Within r²SCAN, LiCoGe (P3̄m1) is found to have a magnetic moment of 0.00 μB per atom.
Within HSEsol, KNaS (Fddd) is found to have a magnetic moment of 0.00 μB per atom.
In experiments on MgGeP2 (sphalerite, F-43m), the band gap is 2.0 eV and the density is 2.92 g/cm³ (298 K, X-ray). Within HSE06, MgGeP₂ (P4̄m2) is found to have a computed least direct gap of 1.05 eV and a density of 3.01 g/cm³.
Within r²SCAN, InGaTe₂ (R3m) is found to have a formation energy of -0.43 eV per atom.